First-principles data

## B2 rubidium bromide (110) surface, 14.4 Å thick film
PBEsol results
surface energy σ: 0.17 J/m^2

## ReSTe (001) surface (#216), 5.0 Å thick film
PBEsol results
surface energy σ: 0.67 J/m^2

## HfO2 (Pca21), (010) surface, 10.1 Å film
LDA results
remark: doubtful: it includes the strain energy of another functional's geometry
surface energy σ: 2.15 J/m^2

## Fe3Ge (Pm-3m), (111) surface, 4.2 Å film
PBE results
surface energy σ: 1.56 J/m^2